DFT-LDA gives monoclinic Li3H3I2ClBr3 in Cm a heat of formation of -1.28 eV/atom.

GGA-PBEsol predicts that Cd3BeSeTe3 in R3m has a heat of formation of -0.38 eV/atom.

HSE06 hybrid DFT predicts that In2B2NSb3 in P3m1 has a heat of formation of 0.30 eV/atom.

r²SCAN-L predicts that YPdCu4 in R3m has a heat of formation of -0.30 eV/atom.

DFT-LDA predicts that HfZrTiN2 in R3m has a heat of formation of -1.79 eV/atom.

DFT-LDA gives rhombohedral Sr2IrGe in R3m a heat of formation of -0.50 eV/atom.

GGA-PBEsol predicts that monoclinic SrCaYAgSe4 in P2/m has a heat of formation of -1.59 eV/atom.

GGA-PBEsol predicts that orthorhombic CoNi3V2Si6 in Fmm2 has a heat of formation of -0.46 eV/atom.

HSE06 hybrid DFT predicts that monoclinic YLu3Sb2S2 in Cm has a heat of formation of -1.61 eV/atom.

GGA-PBEsol predicts that tetragonal BaLaCoO4 in I4mm has a heat of formation of -2.41 eV/atom.

r²SCAN+D3(BJ)-ATM gives Ca6SeTe3S2 in C2 a heat of formation of -2.17 eV/atom.

r²SCAN+D4 predicts that cubic Be4Se3O in P-43m has a heat of formation of -1.19 eV/atom.

r2SCAN meta-GGA gives hexagonal NaPbSb in P63mc a heat of formation of -0.33 eV/atom.

HSE06 hybrid DFT gives orthorhombic Ga5Sn in Cmmm (remark: doubtful: it relaxed to a cell whose proportions differ from the given one's by over 8%) a heat of formation of 0.08 eV/atom.

r²SCAN-L predicts that tetragonal Ba2SeH2 in I4/mmm has a heat of formation of -1.26 eV/atom.

GGA-PBEsol predicts that ScInAu2O6 in P2/m has a heat of formation of -1.35 eV/atom.